{"formula": "PtNi5", "sg": "No. 187", "case": "under biaxial strain of -1.5% in the (0001) plane", "xc": "HSE06", "remark": "doubtful: the run may have ended in a false, metastable or unconverged electronic or spin state; without LO-TO splitting", "top zone-centre optical mode [cm-1]": 370}
{"formula": "Sc2AgZn", "sg": "No. 123", "xc": "PET-MAD-S 1.6 (machine-learned potential)", "lowest ω_opt(Γ) (< 0 if imaginary) [cm-1]": 103.6}